Computed values

HgMgP4Sn2 in I-4 was studied in r2SCAN, without spin-orbit coupling, at 300 K, where its density-of-states mass of the electrons equals 0.09 mₑ and its density-of-states mass of the holes equals 1.26 mₑ.